3C-SiC in F-43m, Rh on Si's site, 3C polytype, charge -1, spin 1, about Cs symmetry, nucleus: C with 4 Si at 1.88 to 1.90 Å, 4.76 Å from the atom with the most spin, mean of 4 alike, the lower in isotropic coupling's size of 2 such | r2SCAN on HSE06 geometries (remark: the ground state is unsure; in a test radical the isotropic part was over 25% off the all-electron value) | isotropic ¹³C hyperfine coupling constant: 6.72 MHz | dipolar ¹³C hyperfine coupling constant T (A∥ = a_iso + 2T): 0.35 MHz
gas-phase reaction Hf(CH3O)(MeCp)2(CH3) + HOSiH2OSiH2OH → Hf(OSiH2OSiH2OH)(CH3O)(MeCp)2 + CH4, path: direct proton transfer from the second OH; second reactant: a molecular model of a pair of neighbouring silanols; surface modeled: silica | r2SCAN-D4//ωB97X-D3(BJ) (remark: not checked against measurements) | activation enthalpy ΔH‡ at 298 K for the singlet pathway from isolated reactants: -8.6 kJ mol⁻¹
gaseous Sn(CH3CH2O)Cl3 | ωB97X-D3(BJ) | dipole moment μ: 2.18 D
boron nitride in F4̄3m, #216, vacancy–silicon defect pair (VN–SiB), charge 0, spin 1, about C3v symmetry, nucleus: N with 3 B at 1.55 to 1.57 Å and 1 Si at 1.85 Å, 1.85 Å from the atom with the most spin, mean of 3 alike | PBEsol on HSE06 geometries | ¹⁴N isotropic hyperfine coupling constant: 6.51 MHz | dipolar hyperfine coupling T of ¹⁴N (A∥ = A_iso + 2T): 1.05 MHz | ¹⁴N NQCC: -0.98 MHz | spin density integrated over the atom's Voronoi cell: 0.039 electrons
zinc blende cadmium telluride in F4̄3m, #216, arsenic incorporated on the tellurium sublattice (AsTe), net spin 1 μB at charge 0 and 0 μB at charge -1 | HSE06 + one-dimensional multiphonon theory (remark: one charge is never the lowest (negative U); from an extrapolated curve; near or past the s-wave limit, so it only shows fast capture; such values missed their lab check badly, and real capture can be far faster) | hole-capture cross section of the -1 charge state at 300 K, direct multiphonon process: 1.7e-12 cm² | hole-capture cross section of the -1 charge state at 150 K, direct multiphonon process: 3.9e-12 cm² | hole-capture cross section of the -1 charge state at 450 K, direct multiphonon process: 1e-12 cm² | direct multiphonon hole capture coefficient at 300 K for the defect in charge state -1: 2.3e-05 cm³/s | thermal activation energy of σp near 300 K, hole capture by the defect in charge state -1: -0.03 eV
F occupying the oxygen site in amorphous 4:2:3 In-Ga-Zn oxide, at an O site originally bonded to Ga at 1.89 Å, Ga at 1.92 Å, In at 2.29 Å, In at 2.30 Å | HISS (remark: a learned potential made the glass; not checked against measurements; one site in one model) | Fermi level, counted upwards from the conduction band minimum, at which the ion takes two electrons and parts into a neutral O vacancy and a distant ion (charge +1): 0.76 eV
wurtzite gallium(III) nitride in P6₃mc, #186, magnesium–germanium defect pair (MgGa–GeGa), in its lowest form at each charge | DD-r2SCAN (remark: not checked against measurements) | minimum principal component of the elastic dipole tensor for q = 0 (positive = expansive): 1.0 eV | intermediate eigenvalue of the elastic dipole tensor in charge state 0 (positive for lattice expansion): 2.1 eV | P1 in the 0 charge state (elastic dipole principal values ordered P1 ≥ P2 ≥ P3, positive for dilatation of the crystal): 3.0 eV
amorphous ternary oxide containing indium and gallium in a mole ratio of 1 to 1, O atom (bonded to 2 In and 1 Ga; 3.41 Å from the defect) at an O vacancy with one H 3.3 Å away (charge -1; as H on metal; the missing O was bonded to 1 In and 2 Ga; the metals nearest to the vacant site are In at 1.5 Å, Ga at 1.7 Å, Ga at 2.7 Å, Ga at 3.5 Å and In at 3.7 Å) | r2SCAN (remark: not checked against measurements; a learned potential made the glass; metals trap two of the electrons, and in HSE06 such forms are almost never as stable as charge +1; without the cell's charged background, about 0.2 eV higher per unit of positive charge; with the core hole its sign may differ) | initial-state contribution to the O 1s binding energy shift from the average over O atoms in the defect-free film: -0.42 eV | O 1s binding energy shift in the initial-state approximation, relative to the same atom without the defect: 0.13 eV
clean GaP(110) slab, etch step *PH + HCl(g) → Cl (on 1 Ga) + *PH-H (HCl splitting its H-Cl bond; once the site has reacted with 1 HCl), 1.25 nm² cell | r2SCAN+rVV10 | difference in zero-point energy between the transition state and the adsorbed state (TS minus adsorbed): -0.06 eV | ZPE correction to ETS (referenced to separated reactants): -0.04 eV | zero-point energy contribution to the adsorption energy prior to reaction: 0.01 eV | zero-point correction to ΔEr, infinitely separated reactants to product: 0.07 eV
reaction [WO₃(OH)]⁻ + C₄H₆O₅ ⇌ [WO₂(C₄H₄O₅)(OH)]⁻ + H₂O in aqueous solution, ligand, in any protonation state: L-malate | r2SCAN-D4/SMD//B3LYP-D4 with 12 explicit outer waters (remark: not checked against measurements, and ωB97M-V/SMD's mean absolute error on binding constants is 2.5 log units) | log10 equilibrium constant (25 °C): 9.6
Si_Al point defect close to the interface of amorphous Al₂O₃ on amorphous SiO₂, 1.0 Å into the amorphous Al2O3 from interface 2, at a site bonded to 4 O, Fermi level at the VBM of amorphous Al2O3, against Si and fcc Al | HSE06 (remark: one site in one model; a hybrid's energy for a metal is a doubtful reference; not checked against measurements) | E_f (q = +1): -2.14 eV | E_f (q = 0): 3.70 eV | E_f (q = -1): 8.81 eV
amorphous Ga-Zn oxide (Ga:Zn = 5:1), Ga atom (with a share of the trapped electrons; neighbours O at 1.88, 1.90 and 1.97 Å; nearest metal Ga at 2.49 Å; 1.21 Å from the defect) at an O vacancy (charge 0; the missing O was bonded to 3 Ga; nearest metals Ga at 1.2 Å, Ga at 1.7 Å, Ga at 2.6 Å, Ga at 3.1 Å and Ga at 3.1 Å) | LAK ΔSCF on r2SCAN geometries (remark: not checked against measurements; a learned potential made the glass; includes a lasting rearrangement of the glass) | gallium 2p core-level binding energy minus its mean value in the film without defects: -0.26 eV
intermediate (IM) on the aqueous-phase pathway for W–O bond breaking by HF in the WO₂(OH)-OWO₂OH cluster model of WO₃, 1 further explicit water, etchant at 1 mol/L, a path on which the metal first binds the new group; at this point: with the bond whole and a new group other than water on the metal | B3LYP-D4/C-PCM | internuclear distance of the scissile W–O bond to the leaving group: 1.959 Å | W-F bond length (entering group): 1.918 Å | angle between the newly bound group and the leaving group at the reaction center: 153 degrees
EtSH adsorbed on α-cristobalite SiO2(101) with 4.9 NH2 per nm², coverage 0.61 per nm², intact | r2SCAN+rVV10 in VASP (remark: not checked against measurements; the surface is metastable, as it has a lower form) | adsorption energy E_ads (negative = exothermic): -0.56 eV
adlayer of dmbd on Al/Ru-terminated RuAl(110), 1.01 nm² cell, dmbd: 2,3-dimethylbutadiene | rev-vdW-DF2 (remark: a forced packing, past saturation) | work function at an adsorbate density of 3.9 nm⁻²: 2.82 eV | average QTAIM (Bader) charge per adsorbate at 3.9 nm⁻²: -0.75 e
rearranged form of amorphous Al2O3 with OH, then modified (OH replaced by F: 5.4 per nm²), recoil ejection of AlF from the surface, kick along the outward normal to the group AlF as a whole with ligands that it shared with its neighbours, which has 3 Al-O and 1 F-Al bonds to the surface and whose Al lies 2.24 Å below the highest atom, 1.11 nm² cell at 0 K | RPBE on r2SCAN geometries (remark: not checked against measurements; a learned potential made the glass) | unrelaxed binding energy of AlF (cost of removal as a neutral unit, all atoms fixed): 9.51 eV
reaction Rh(C2H4)2(Cp)* → Rh(cyclo[CCHCHCHCH])(C2H4)2* + H* on Rh(211) precovered with 7.3 CO per nm², 1.78 nm² cell | rev-vdW-DF2 (remark: this method missed its lab check on clean surfaces' barriers; an adsorbate's ring lies on the surface, and has nearly left its metal; an adsorbed state may be short-lived) | activation energy (Ea) relative to the adsorbed reactant state: 0.44 eV
gaseous TaO(OMe)2, name: dimethoxooxotantalum | binary-encounter-Bethe (BEB) theory on G0W0 levels//ωB97X-D3(BJ) (remark: not checked against measurements) | peak electron-impact total ionization cross section (TICS): 16.1 Å² | peak position of the electron-impact ionization cross section: 82 eV
gas-phase electron-impact loss of the acac ligand as a rearranged cation from Mn(OH)(acac), leaving neutral Mn(OH) with 2 e⁻ in the final state, acac: acetylacetonato | B2GP-PLYP-D3(BJ)//ωB97X-D3(BJ) (remark: not checked against measurements) | thermodynamic threshold (T = 0 K): 12.89 eV
2H-aluminum nitride, aluminum on the nitrogen site (AlN), net spin 2 μB at charge +2 and 3 μB at charge +1 | r2SCAN (remark: such energies were too low in their lab check) | Eem for electron capture at q = +2 (vertical, if radiative): 1.44 eV | vertical optical ionization energy, electron to the conduction band, initial charge state +1: 3.73 eV | Eem for hole capture at q = +1 (vertical, if radiative): 1.18 eV | vertical optical ionization energy, hole to the valence band, initial charge state +2: 3.46 eV
Mo/o-ZrO₂/Mo stack in short circuit ((001)-oriented Pca2_1 film, (110)-oriented metal), 8 cation planes thick, bcc Mo strained to fit the film, abrupt single-domain model, polarization counted from cubic fluorite, with 1 O removed for each outermost cation at its top interface, polarized away from the top interface | PBEsol on r2SCAN+rVV10 geometries (remark: not checked against measurements; an energy is sensitive to the k-mesh; includes any change in the interface's reconstruction) | relative formation energy ΔEf (stoichiometric interface as zero, O₂ reservoir at 0 K, uncorrected): 4.29 eV per O removed
elemental silver in Fm3̄m, #225, freestanding 1.19 nm (111) film, 5 atomic layers, with 6.9 N atoms/nm² adsorbed in an ordered layer on the top face, 300 K, current along [10-1] | RPBE on rescaled r2SCAN geometries (remark: not checked against measurements; functionals differ widely on its moments) | ballistic conductance per unit width: 7.61 G₀/nm | specific ballistic conductance Gb/A: 0.485 ×10¹⁵ S/m² | ratio of ballistic conductance per cross-sectional area to that of the bulk: 0.560 | fraction of bulk conductivity at the same constant scattering time: 0.368 | majority-spin ballistic conductance fraction G_maj/(G_maj + G_min): 47 % | ballistic conductance ratio G/G_clean (same crystallographic direction): 0.553
amorphous multicomponent oxide with In, Ga and Zn cations in a mole ratio of 2:3:1, O atom (bonded to 3 Ga; 3.05 Å from the defect) at an O vacancy with one H 2.9 Å away (charge -1; as H on metal; the missing O was bonded to 1 In and 2 Ga; the metals nearest to the vacant site are Ga at 1.4 Å, Ga at 1.6 Å, In at 2.2 Å, Ga at 2.8 Å and Ga at 3.5 Å) | HSE06 on r2SCAN geometries (remark: such values missed their lab check; a learned potential made the glass; metals trap two of the electrons, and in HSE06 such forms are almost never as stable as charge +1) | electric quadrupole coupling constant C_Q of the O-17 nucleus: 4.73 MHz
bare Co(0001), C atom (bonded to H, 2 C and Mo, and to Co of the surface) of intact adsorbed Mo(C6H6)2, coverage 1.19 per nm² | r2SCAN on r2SCAN+rVV10 geometries (remark: partly dissociated, with a bond stretched by over 18%) | ground-state Bader charge of C: -0.30 e | final-state Bader charge of C, including the core-hole charge: -1.20 e | ΔN_Bader of the adsorbate (core-hole state minus ground state, overestimates charge transfer): 0.93
CuAl in C2/m, #12, vacancy–nitrogen defect pair (V(Cu)–Nᵢ), vacancy on the 4i Cu site whose nearest neighbor is Al at 2.49 Å, cell with β = 125° | r2SCAN + defect scattering theory (remark: not checked against measurements) | direction-averaged residual resistivity per atomic percent in the dilute limit: 22.8 μΩ cm per at.% | specific residual resistivity along the a axis (dilute limit): 27.1 μΩ cm per at.% | specific residual resistivity along the b axis (dilute limit): 19.8 μΩ cm per at.% | c-axis residual resistivity per atomic percent in the dilute limit: 20.0 μΩ cm per at.%
Rh_Ni in NiAl(100) (Al-terminated, site depth 4.3 Å) | BEEF-vdW on rescaled rev-vdW-DF2 geometries (remark: the same calculation in rev-vdW-DF2 missed its lab check on pure metals; the clean slab may be magnetic) | substitution energy ΔE_sub (Rh source: solid Rh, Ni sink: bulk ferromagnetic Ni): -0.66 eV
tetragonal rutile stannic oxide, zinc–fluorine defect pair (ZnSn–FO), in its lowest form at each charge | r2SCAN (remark: not checked against measurements) | lowest principal value of the force dipole tensor at defect charge q = -1, Fermi level at the top of the valence band (positive when it dilates the crystal): -0.7 eV | middle principal elastic dipole moment at charge -1, Fermi level at VBM (sign convention: positive expands the crystal): 0.5 eV | largest eigenvalue of the defect force-dipole tensor at charge -1, with the Fermi level at the valence band edge (positive when the defect expands the lattice): 4.7 eV
p(2×2) asymmetric-dimer phase of clean Si₀.₅Ge₀.₅(100), Al atom (bonded to 2 C and Cl, and to Ge of the surface) of intact adsorbed AlMe2Cl, coverage 0.82 per nm² | PBEsol ΔSCF on r2SCAN+rVV10 geometries (remark: its lab check passed, but had no case like this; one random arrangement of the alloy; its calibration, in a metal, may not carry over; at best metastable, as a reacted form is lower) | Al 2p3/2 BE (vs. E_vac of the adsorbate-free surface, one-point calibration to experiment): 77.84 eV
Si(110) surface capped with one H per outermost atom and then modified by adding HF at an areal density of 4.8 nm⁻², recoil ejection of F from the surface, kick along the outward normal to the F atom, which has 1 F-Si bond to the surface and is outermost, 1.25 nm² cell at 0 K | r2SCAN (remark: Bader's method divides the host's own bonds unreliably) | mean partial charge from Bader analysis on the silicon attached to it before momentum transfer: 2.15 e
decomposition of adsorbed W(CH₃)(CH) to adsorbed W(CH₃) and adsorbed CH on the W(110) surface | harmonic transition-state theory on RPBE//rev-vdW-DF2 | log10 of the forward rate constant in s⁻¹ at 200 °C: 7.9 | log10 of the forward rate constant in s⁻¹ at 300 °C: 9.1 | log10 of the forward rate constant in s⁻¹ at 400 °C: 9.9 | base-10 logarithm of the per-site reverse rate constant in s⁻¹ at 300 °C and unit coverages: 6.0
Cl-decorated V_O near the interface between Al₂O₃ and cation-terminated In₀.₅Ga₀.₅As(001), 0.1 Å into the In0.5Ga0.5As from interface 1, the upper cation-terminated (001) face of In0.5Ga0.5As against Al2O3 | HSE06 (remark: one site in one model) | total spin magnetization in charge state +1: 0.00 μB | shortest bond length of the Cl atom, to Ga, charge state +1: 2.420 Å | Q(Cl) from IAO analysis, charge state +1: -0.19 e
TiN(111) surface with every next-layer N site occupied by NH, reaction N-H* + Sn(NMe2)4 → N-Sn(NMe2)3* + HNMe2 (first ligand exchange), 0.93 nm² cell | RPBE//r2SCAN+rVV10 (remark: r2SCAN+rVV10 missed its lab check on barriers; a lower path may exist; a structure isn't fully relaxed; the saddle covers only part of the step) | Ea from the adsorbed state: 1.06 eV | transition-state energy relative to the separated reactants: 1.74 eV | reverse activation barrier measured from the adsorbed final state: 0.73 eV | overall activation energy, largest rise from any state to a later one, with desorption included: 1.74 eV